Calculated properties

With HSE06, we obtain for AuGa2La (R-3m, No. 166) a near-Fermi-level density of states (DOS, window half-width ≈ 0.4 eV) of 0.378 states/eV per atom. Calculations on Pb substituting for In (10-fold site) in RhIn5 (I4/mcm) (1 in 20) with HSE12 (remark: doubtful) yield a near-Fermi-level density of states (DOS, window half-width ≈ 0.4 eV) of 0.330 states/eV per atom. With HSE06, we obtain for the neutral yttrium vacancy (12-fold site) in Bi2GaY6 (P-62m, No. 189) (supercell size: 27 atoms) a near-Fermi-level density of states (DOS, window half-width ≈ 0.4 eV) of 0.857 states/eV per atom. Calculations on manganese substituting for zirconium (8-fold site) in Ge3Zr5 (P6_3/mcm, No. 193) (substitution level 1/20) with r2SCAN yield a near-Fermi-level density of states (DOS, window half-width ≈ 0.4 eV) of 0.519 states/eV per atom, a spin polarization near the Fermi level of -0.29 %, a net spin magnetic moment per cell of 3.626 Bohr magnetons and a largest local spin magnetic moment μ_spin of 3.825 Bohr magnetons. With BEEF-vdW, we obtain for the neutral nickel vacancy in Hf2NiSi2 (P4/mbm, No. 127) (supercell size: 30 atoms) a near-Fermi-level density of states (DOS, window half-width ≈ 0.4 eV) of 0.405 states/eV per atom. Calculations on the neutral gallium vacancy in AuCa2Ga (Fm-3m, No. 225) (supercell size: 32 atoms) with r2SCAN yield a near-Fermi-level density of states (DOS, window half-width ≈ 0.4 eV) of 0.545 states/eV per atom. With r2SCAN, we obtain for Pt2Si (P31m, No. 157) a near-Fermi-level density of states (DOS, window half-width ≈ 0.4 eV) of 0.201 states/eV per atom. Calculations on gallium substituting for germanium in BaGe2Mg2Zn2 (R-3m, No. 166) (substitution level 1/8) with r2SCAN (remark: doubtful) yield a near-Fermi-level density of states (DOS, window half-width ≈ 0.4 eV) of 0.241 states/eV per atom. Calculations on Mn substituting for Ta in L12 TaIr3 (Pm-3m) (1 in 8) with r2SCAN yield a near-Fermi-level density of states (DOS, window half-width ≈ 0.4 eV) of 0.463 states/eV per atom, a spin polarization near the Fermi level of 14.72 %, a net spin magnetic moment per cell of 3.881 Bohr magnetons and a largest local spin magnetic moment μ_spin of 3.964 Bohr magnetons. With r2SCAN, we obtain for the neutral tungsten vacancy (next to 1 Ge and 9 Si) in GeSi5W3 (Fmm2, No. 42) (supercell size: 27 atoms) a near-Fermi-level density of states (DOS, window half-width ≈ 0.4 eV) of 0.153 states/eV per atom. With r2SCAN, we obtain for Yb2CN2O2 (P-3m1) a near-Fermi-level density of states (DOS, window half-width ≈ 0.4 eV) of 2.837 states/eV per atom. Calculations on a neutral rhodium-on-platinum antisite defect in Fe4PtRh (F-43m, No. 216) (supercell size: 24 atoms) with mBEEF yield a near-Fermi-level density of states (DOS, window half-width ≈ 0.4 eV) of 0.754 states/eV per atom, a spin polarization near the Fermi level of -38.47 %, a net spin magnetic moment per cell of 49.54 Bohr magnetons and a largest local spin magnetic moment μ_spin of 2.843 Bohr magnetons. Calculations on molybdenum substituting for tantalum in AlCTa2 MAX phase (substitution level 1/16) with HSE06 yield a near-Fermi-level density of states (DOS, window half-width ≈ 0.4 eV) of 0.268 states/eV per atom. With r2SCAN, we obtain for Ga2MgPtSr (C2, No. 5) a near-Fermi-level density of states (DOS, window half-width ≈ 0.4 eV) of 0.465 states/eV per atom. Calculations on super-Cmcm InSb with r2SCAN+rVV10 yield a near-Fermi-level density of states (DOS, window half-width ≈ 0.4 eV) of 0.328 states/eV per atom. With r2SCAN, we obtain for Al6AuPd5 (P2/m, No. 10) a near-Fermi-level density of states (DOS, window half-width ≈ 0.4 eV) of 0.275 states/eV per atom. With r2SCAN+D3(BJ)-ATM, we obtain for Ag2CaHfSb4 (P4mm, No. 99) a near-Fermi-level density of states (DOS, window half-width ≈ 0.4 eV) of 0.355 states/eV per atom. With r2SCAN, we obtain for PtSTe (C2/m) a near-Fermi-level density of states (DOS, window half-width ≈ 0.4 eV) of 0.257 states/eV per atom. Calculations on platinum substituting for gold in Au2Sn3 (R-3c, No. 167) (substitution level 1/12) with r2SCAN yield a near-Fermi-level density of states (DOS, window half-width ≈ 0.4 eV) of 0.422 states/eV per atom. Calculations on a neutral gold-on-tin antisite defect in Au3In4Sn2 (P-3m1, No. 164) (supercell size: 36 atoms) with r2SCAN+SOC yield a near-Fermi-level density of states (DOS, window half-width ≈ 0.4 eV) of 0.348 states/eV per atom. With MVS, we obtain for scandium substituting for titanium in Mo3Ti (Fm-3m, No. 225) (substitution level 1/8) a near-Fermi-level density of states (DOS, window half-width ≈ 0.4 eV) of 0.828 states/eV per atom. Calculations on PdTi4 (I4/mmm, No. 139) with mBEEF yield a near-Fermi-level density of states (DOS, window half-width ≈ 0.4 eV) of 1.234 states/eV per atom. Calculations on CaRuO3 (P6322) with TPSS yield a near-Fermi-level density of states (DOS, window half-width ≈ 0.4 eV) of 0.574 states/eV per atom. With r2SCAN, we obtain for neutral hydrogen in an interstitial position in AgMg4Pt2 (R-3m, No. 166) (supercell size: 28 atoms) a near-Fermi-level density of states (DOS, window half-width ≈ 0.4 eV) of 0.314 states/eV per atom. Calculations on cobalt substituting for ruthenium in Al3Ni2Ru2Ti (Amm2, No. 38) (25% Co substitution) with r2SCAN+rVV10 yield a near-Fermi-level density of states (DOS, window half-width ≈ 0.4 eV) of 0.464 states/eV per atom. Calculations on Rh2CuAl8 (C2/m) with r2SCAN+rVV10+SOC yield a near-Fermi-level density of states (DOS, window half-width ≈ 0.4 eV) of 0.277 states/eV per atom. Calculations on Al3Ca2MgPt4 (P-4m2, No. 115) with HISS yield a near-Fermi-level density of states (DOS, window half-width ≈ 0.4 eV) of 0.310 states/eV per atom. With PBEsol, we obtain for sodium substituting for yttrium in B6Y (Pm-3m, No. 221) (substitution level 1/8) a near-Fermi-level density of states (DOS, window half-width ≈ 0.4 eV) of 0.109 states/eV per atom. With r2SCAN, we obtain for the neutral nickel vacancy (next to 4 Co, 4 Fe and 4 Ni) in Co2FeNi4Pt (Pmmm, No. 47) (supercell size: 32 atoms) a near-Fermi-level density of states (DOS, window half-width ≈ 0.4 eV) of 0.762 states/eV per atom, a spin polarization near the Fermi level of -64.38 %, a net spin magnetic moment per cell of 40.34 Bohr magnetons and a largest local spin magnetic moment μ_spin of 3.074 Bohr magnetons. With HISS, we obtain for cadmium substituting for mercury (9-fold site) in CsHg (P-1, No. 2) (substitution level 1/16) a near-Fermi-level density of states (DOS, window half-width ≈ 0.4 eV) of 0.613 states/eV per atom. Calculations on hafnium substituting for titanium (site 1 of 5) in AlTi (P3m1, No. 156) (substitution level 1/20) with r2SCAN+SOC yield a near-Fermi-level density of states (DOS, window half-width ≈ 0.4 eV) of 0.808 states/eV per atom. With HSE06, we obtain for Ba2Bi5As (Cm) a near-Fermi-level density of states (DOS, window half-width ≈ 0.4 eV) of 0.198 states/eV per atom.